Computed values

compound & space group & method & result \\
\hline
CsNbWO$_6$ & No. 74 & r2SCANh & calculated smallest direct gap 4.091 eV \\
AuInCl$_4$ & No. 166 & PET-OMat-S+D3(BJ) (machine-learned potential) & lowest optical phonon at the zone centre (negative if imaginary) -104.3 cm⁻¹ \\